Simulation summary

## orthorhombic CdPb3S3Te (space group Pmmm)
HSE06 hybrid DFT results
remark: doubtful: the cell and its end members may not have kept one structure
mixing energy relative to Pb3CdS4 and Pb3CdTe4 in the Pmmm structure: 66.95 meV/atom